DFT-r2SCAN run on HfZr3O8 (Pmm2), +2.4% biaxial strain in the (100) plane, other dimensions held (remark: doubtful) finished: harmonic average of the effective mass of holes over crystal directions = 1.507 mₑ
DFT-PBE run on ordered Sn0.5Si0.5O2 (P21, no. 4) (remark: doubtful) finished: harmonic average of the effective mass of holes over crystal directions = 5.896 mₑ